DFT results

beta-cristobalite SiO2 (#122) | PBEsol | unit-cell parameter c: 7.359 Å; vs experimental value: a = 5.07, c = 7.17 Å (β-cristobalite)
Sr2YSbO6 (#148), (11-20) surface, 8.8 Å thick film | r2SCAN | ionization potential: 5.9 eV
K2MgH4Cr2O10 (#2), Br_O defect (site 3 of 5), on 1 of 20 sublattice sites | PBEsol | a: 5.725 Å | b-axis lattice constant: 6.443 Å | unit-cell parameter c: 7.534 Å | ⟨dNN⟩ (dopant site, 3-fold coordination): 2.402 Å | volumetric strain based on volume per atom: 4.354 %
Zr3IrRhAuZn3 (P3) | r2SCAN+SOC | density of states N(E) averaged over approximately EF ± 0.4 eV: 0.567 states/eV per atom
Sc4RhNi2 (R-3m), neutral Sc vacancy (11-fold site), 28-atom cell | r2SCAN+rVV10 | density of states N(E) averaged over approximately EF ± 0.4 eV: 0.617 states/eV per atom
chalcopyrite MgSiAs2 (I-42d), Cl substituting for As, 3.12% Cl | HSE06 | a: 5.927 Å | unit-cell parameter c: 10.77 Å
La5PdCu2 (#69), V_Pd× defect, periodic cell with 32 atoms | PBEsol | density of states N(E) averaged over approximately EF ± 0.4 eV: 1.286 states/eV per atom
ordered W2.5Mo0.5Al (#115) | HSE03+SOC | density of states N(E) averaged over approximately EF ± 0.4 eV: 0.356 states/eV per atom
IrCu2In3 (#12) | HSE06 | density of states N(E) averaged over approximately EF ± 0.4 eV: 0.254 states/eV per atom
BeZnTe2, (010) surface slab, approximately 8 Å in thickness, {11-20}-oriented with respect to the parent hexagonal axes | mBEEF | ionization potential: 5.9 eV
MgTiN2 (#166), (10-10) surface, 3.5 Å thick film | N12-SX | theoretical bandgap: 1.8 eV
La2STe2 (#36), (010) surface, 8.8 Å thick film | HSE06 | theoretical minimum direct energy gap: 2.076 eV
Fe6SiSn2 (#189) | PBEsol | density of states N(E) averaged over approximately EF ± 0.4 eV: 0.886 states/eV per atom | spin polarization ratio near the Fermi energy: -71.09 % | maximum local spin moment: 2.301 μ_B | magnetocrystalline anisotropy energy (positive for an easy axis): -0.087 meV atom⁻¹ | MAE per unit volume (positive for easy-axis anisotropy): -1.042 MJ/m³ | orbital magnetic moment of the most magnetic element: 0.063 μ_B
Rb3Li3ZnCd2S6 (F222) | HSE06 | theoretical bandgap: 3.2 eV
SnSeO5 (#15) | HSE06 (remark: doubtful) | mh* (harmonic average over directions): 3.248 m_e
NaN3 (R-3m), (10-10) surface, 8.4 Å film | LDA (remark: doubtful: it includes the strain energy of another functional's geometry) | specific surface energy: 0.5 J/m^2
Ba2Sn3O8 (#12) | r2SCAN | energy at which optical absorption first reaches 10 per micrometre: 4.492 eV | spectral reflectance at 589 nm: 10.16 % | refractive index at 589 nm: 1.936 | extinction coefficient k at 589 nm: 0.000 | refractive index at 193 nm: 2.306 | extinction coefficient k at 193 nm: 0.462
ZrTaN3 (#62), (100) surface, 11.4 Å thick film | HISS+SOC | ionization potential: 6.5 eV
BaHfAs2O8 (#147), Bi_As defect, Bi doping level: 25% | HSE06 | theoretical largest gap near EF: 3.689 eV | theoretical HOMO-LUMO gap: 3.689 eV
ordered Sr0.5Ca0.5O (#123), (110) surface, 17.4 Å thick film | LDA | ionization potential: 3.5 eV
ordered PdGe0.25Si0.75 (#6), Zn_Si defect (site 3 of 3), on 1 of 12 sublattice sites | PBEsol | substitutional energy: -0.1 eV
RhGaSe3, Zn_Ga defect in a sheet, on 1 of 4 sublattice sites | r2SCAN | substitutional energy: 0.8 eV
Fe3Ga (#63) | PBEsol+DMFT | largest local d moment surviving at long times in the paramagnet: 1.468 μ_B | highest instantaneous on-site magnetic moment of the d electrons: 2.186 μ_B | m*/m_band: 3.848
stannite Cu2CdSnS4, Gd_Cd defect, on 1 of 4 sublattice sites | HSE06 (remark: doubtful) | total spin magnetic moment of the cell: 7.001 μ_B | maximum local spin moment: 6.893 μ_B